Calculations on a gain peak (mostly the N-H stretch of hydrogen-bonded NH bonded to two Si) in the infrared difference spectrum (after less before, reacting groups only, field normal to the surface, 20 cm-1 line width) of the step N-H* + SiMe2(NMe2)2 → N-SiMe(NMe2)2* + CH4 on (0001)-oriented β-Si<sub>3</sub>N<sub>4</sub> with 6.0 NH<sub>2</sub> and 6.0 NH surface species per nm² (1.5 nm² cell) with r²SCAN+rVV10 (remark: not checked against measurements; the product may have lower forms) yield an IR band strength gained per cell, quoted for a single line with the same peak height of 41 km/mol.
With r²SCAN+rVV10, we obtain for a gain peak (mostly the C-O stretch of CO bonded to Mo; the 3rd highest in wavenumber of 4 such) in the infrared difference spectrum (after less before, reacting groups only, field normal to the surface, 20 cm-1 line width) of the step Mo(CO)6 → Mo(CO)5* + CO on α-cristobalite SiO<sub>2</sub>(101) surface with 4.9 single silanol groups per nm² (1.6 nm² cell) (remark: not checked against measurements; the product may have lower forms) an IR band strength gained per cell, quoted for a single line with the same peak height of 420 km/mol.
Calculations on a gain peak (mostly the umbrella of CH3 bonded to Si; the lower in wavenumber of 2 such) in the infrared difference spectrum (after less before, reacting groups only, field normal to the surface, 20 cm-1 line width) of the step O-H* + SiMe3Cl → O-SiMe3* + HCl on hydroxylated α-Al<sub>2</sub>O<sub>3</sub>(0001) (15.3 bridging OH/nm²) (1.4 nm² cell) with r²SCAN+rVV10 (remark: not checked against measurements; the product may have lower forms) yield an IR band strength gained per cell, quoted for a single line with the same peak height of 5.4 km/mol.
With r²SCAN+rVV10, we obtain for a gain peak (mostly the antisymmetric deformation of CH3 bonded to N; the lower in wavenumber of 2 such) in the infrared difference spectrum (after less before, reacting groups only, field normal to the surface, 20 cm-1 line width) of the step SiMe3(NMe2) → SiMe3* + NMe2* on bare AlN(10-10) (0.9 nm² cell) (remark: not checked against measurements; the product may have lower forms) an IR band strength gained per cell, quoted for a single line with the same peak height of 2.4 km/mol.
With r²SCAN+rVV10, we obtain for a gain peak (mostly the Si-H stretch of SiH bonded to three Si) in the infrared difference spectrum (after less before, reacting groups only, field normal to the surface, 20 cm-1 line width) of the step PH3(g) → PH2* + H* (at two neighbouring top atoms (bare Si and bare Si)) on otherwise H-passivated (111) surface of Si (1.2 nm² cell) (remark: not checked against measurements; this method's intensities are noisy on Si and Ge, and weak ones by twofold or more; the product may have lower forms) an IR band strength gained per cell, quoted for a single line with the same peak height of 10 km/mol.
With r²SCAN+rVV10, we obtain for a gain peak (mostly the rock of CH3 bonded to N; the 3rd highest in wavenumber of 3 such) in the infrared difference spectrum (after less before, reacting groups only, field normal to the surface, 20 cm-1 line width) of the step SiMe3(NMe2) → SiMe3* + NMe2* on clean monoclinic HfO<sub>2</sub>(-111) surface (1.3 nm² cell) (remark: not checked against measurements; the product may have lower forms) an IR band strength gained per cell, quoted for a single line with the same peak height of 1.4 km/mol.
Calculations on a gain peak (mostly the O-H stretch of OH bonded to Ge) in the infrared difference spectrum (after less before, reacting groups only, field normal to the surface, 20 cm-1 line width) of the step O-H* + MoO2Cl2 → O-MoO2Cl* + HCl on OH/H-terminated Ge(100)-(2×1) (one of each per dimer, all OH on the same side of the dimer row) (1.3 nm² cell) with r²SCAN+rVV10 (remark: not checked against measurements; this method's intensities are noisy on Si and Ge, and weak ones by twofold or more; the product may have lower forms) yield an IR band strength gained per cell, quoted for a single line with the same peak height of 16 km/mol.
Calculations on a gain peak (mostly the As-H stretch of AsH bonded to three Al) in the infrared difference spectrum (after less before, reacting groups only, field normal to the surface, 20 cm-1 line width) of the step AsH2C(CH3)3(g) → AsHC(CH3)3* + H* (at two bonded surface atoms (bare Al and bare As)) on clean AlAs(110) (1.4 nm² cell) with r²SCAN+rVV10 (remark: not checked against measurements; the product may have lower forms) yield an IR band strength gained per cell, quoted for a single line with the same peak height of 3.6 km/mol.